DFT results

r²SCAN+DMFT at 600 K, paramagnetic gives RuGaO$_{4}$ [P2$_{1}$/c] a maximum instantaneous local moment along a single axis (DMFT) of 2.54 Bohr magnetons, a largest long-lived local moment of the paramagnet along a single axis from dynamical mean-field theory of 2.17 Bohr magnetons and an energy gap from paramagnetic DMFT of 0.0 eV.